DFT results

r2SCAN predicts that Mg on Ga's site next to Si on Ga's site in wurtzite GaN in P63mc (charge 0, C1 symmetry, local vibrational mode: the 9th highest of 9, in a phonon gap) (remark: its lab check passed, but had no case like this) has a harmonic vibrational frequency shift on substituting ³⁰Si for the defect's ²⁸Si of -5.7 1/cm and a harmonic ¹⁴N → ¹⁵N isotope shift for an N atom 1.79 Å from the defect Si atom of -1.8 1/cm.

harmonic transition-state theory on RPBE//rev-vdW-DF2 predicts that the reaction NiCp(NO)* → Ni(Cp)* + NO* on Ni/Si-terminated NiSi(111) precovered with 1.9 (Cp) per nm² (1.54 nm² cell) (remark: may be too fast, as any rise to the separated fragments isn't counted) has a log10 k_fwd (s⁻¹) at 200 °C of 9.4, a log10 k_fwd (s⁻¹) at 300 °C of 10.0, a log10 k_fwd (s⁻¹) at 400 °C of 10.4 and a log₁₀ of the reaction probability per gas-surface collision at 300 °C, without blocking by the layer of 0.0.